NiSiTeO6 (space group P312), (0001)-oriented surface by r2SCAN+U (remark: may be polar) -> surface energy 2.25 J/m2
As2TeS (space group Imm2) by r2SCAN+rVV10 -> formation energy 0.01 eV/atom
Os3Al2Ge2Si (space group P-4n2) by HSE06 -> formation energy -0.45 eV/atom
SnGeSe2 (space group R3m) by HSE06 -> calculated least direct gap 1.36 eV